compound, symmetry, case, functional, remark, result
α-cristobalite SiO2(101) with 4.9 single silanols per nm², -, "N atom (in C9H27N3Sn; bonded to H, 2 C and Sn; donating an H bond to O) of reacted Sn(iPr)(NMe2)3 (turned into C9H27N3Sn (with H2 from the slab, on O)), coverage 0.61 per nm²", HSE06 ΔSCF on r²SCAN+rVV10 geometries, not checked against measurements; other products may be lower, core-level N 1s binding-energy shift (relative to N bonded to 2 C and Sn in gaseous Sn(iPr)(NMe2)3) 2.66 eV
BN, #216, "Bᵢ, charge +1, atom: N with 4 B at 1.43 to 1.63 Å, 1.4 Å from the defect", HSE06 ΔSCF on r²SCAN geometries, such values missed their lab check, ΔBE(N 1s) vs. defect-free bulk 0.91 eV
"β-Si₃N₄(0001) (6.0 NH₂/nm², 6.0 NH/nm²)", -, "N atom (in H7HfIN3Si; bonded to H, Si and Hf) of the adsorbed product of the step Hf-N-H* + SiH2I2 → Hf-N-SiH2I* + HI (earlier: HfCl4 binds at N-H and loses Cl as HCl, then NH3 replaces the grafted group's Cl with NH2, releasing HCl (three times)), surface concentration Γ = 0.67 nm⁻²", PBEsol ΔSCF on r²SCAN+rVV10 geometries, not checked against measurements; the product may have lower forms, EB(N 1s) − EB(N 1s of N bonded to 3 H in gas-phase NH₃) -4.53 eV
OH-terminated m-HfO₂(001) (7.6 bridging OH nm⁻²), -, "N atom (in C9H24HfN3; bonded to 2 C and Hf; one of 2 alike) of the adsorbed product of the step O-H* + Hf(NEtMe)4 → O-Hf(NEtMe)3* + HNEtMe, surface concentration Γ = 0.95 nm⁻²", PBEsol ΔSCF on r²SCAN+rVV10 geometries, not checked against measurements; the product may have lower forms, ΔBE(N 1s) relative to N bonded to 2 C and 1 Hf in Hf(NEtMe)4(g) -0.49 eV
pristine surface of amorphous InGaZnO₄, -, "N atom (in C8H24N4Ta; bonded to 2 C and Ta; N-C 1.45 to 1.46 Å, N-Ta 2.00 Å; one of 2 alike) of the adsorbed product of the step Ta(NMe2)5 → Ta(NMe2)4* + NMe2*, surface concentration Γ = 0.86 nm⁻²", HSE06 ΔSCF on r²SCAN+rVV10 geometries, "not checked against measurements; one small patch, and a learned potential made the glass; the product may have lower forms", "core-level N 1s binding-energy shift (relative to N bonded to 2 C and Ta in gaseous Ta(NMe2)5, the mean over its unlike such atoms) 1.12 eV"
wurtzite GaN, P63mc, "Sb on Ga's site, charge 0, atom: N with 4 Ga at 1.89 to 2.22 Å, 2.7 Å from the defect", PBEsol ΔSCF on r²SCAN geometries, such values missed their lab check, ΔBE(N 1s) vs. defect-free bulk -1.27 eV
"H/Ru(0001) (1 ML, fcc hollow)", -, "N atom (in C11H24N3Zr, which has no bond to the surface; bonded to H, 2 C and Zr) of reacted ZrCp(NMe2)3 (turned into C11H24N3Zr (with H from the slab, with no bond to the surface)), surface concentration Γ = 0.99 nm⁻²", RPBE ΔSCF on r²SCAN+rVV10 geometries, "not checked against measurements; other products may be lower; the hole is probably overscreened in this small cell; a charge-transfer final state, so the main line may lie higher", "ΔEB(N 1s) relative to N bound to 2 C and Zr in CpZr(NMe2)3 vapor, vacuum-referenced by adding the adsorbate-free surface's work function 2.67 eV"
"O/TiN(111) (1 ML in bulk-continuation N sites, 1/3 of the O present as OH)", -, "N atom (in C6H16N, which has no bond to the surface; bonded to H and 3 C; donating an H bond to O) of reacted NEt3 (turned into C6H16N (with H from the slab, with no bond to the surface)), surface concentration Γ = 1.08 nm⁻²", r²SCAN ΔSCF on r²SCAN+rVV10 geometries, "not checked against measurements; an idealized termination; other products may be lower; the hole is probably overscreened in this small cell; a charge-transfer final state, so the main line may lie higher", "core-level N 1s binding-energy shift (relative to N bonded to 3 C in gaseous NEt3, after adding the adsorbate-free surface's work function) 2.09 eV; final-state (screening) part of the N 1s shift (relative to N bonded to 3 C in gaseous NEt3, after adding the adsorbate-free surface's work function) -1.41 eV"
OH-terminated amorphous Al₂O₃ (7.2 OH nm⁻²), -, "N atom (bonded to 2 C and Si; one of 2 alike) of intact adsorbed SiH(NMe2)3, surface concentration Γ = 0.90 nm⁻²", PBEsol ΔSCF on r²SCAN+rVV10 geometries, "not checked against measurements; one small patch, and a learned potential made the glass; the surface is metastable, as it has a lower form", N 1s core-level shift relative to N bonded to 2 C and Si in gas-phase SiH(NMe2)3 0.58 eV
H-terminated Si(100)-(2×1) (one H per dimer atom), -, "N atom (in C12H30HfN3; bonded to 2 C and Hf; one of 3 alike) of the adsorbed product of the step Si-H* + Hf(NEt2)4 → Si-Hf(NEt2)3* + HNEt2, surface concentration Γ = 0.85 nm⁻²", PBEsol ΔSCF on r²SCAN+rVV10 geometries, not checked against measurements; the product may have lower forms, core-level N 1s binding-energy shift (relative to N bonded to 2 C and Hf in gaseous Hf(NEt2)4) 0.14 eV
Mo(110)-(2×1) with 0.5 ML of O in threefold hollow sites, -, "N atom (bonded to 2 C, and to 2 Mo of the surface) of intact adsorbed pyridine, surface concentration Γ = 0.89 nm⁻²", PBEsol ΔSCF on r²SCAN+rVV10 geometries, not checked against measurements, "core-level N 1s binding-energy shift (relative to N bonded to 2 C in gaseous pyridine, after adding the adsorbate-free surface's work function) -0.14 eV"
AlN, -, "As_Al, charge +2, atom: N with 1 As at 1.82 Å and 3 Al at 1.97 to 1.99 Å, 1.8 Å from the defect", r²SCAN ΔSCF, such values missed their lab check, "ΔBE(N 1s) vs. defect-free bulk 2.45 eV; initial-state component of the nitrogen 1s XPS chemical shift, referenced to the defect-free host 2.69 eV; final-state term of the N 1s CLS (referenced to the defect-free bulk) -0.24 eV"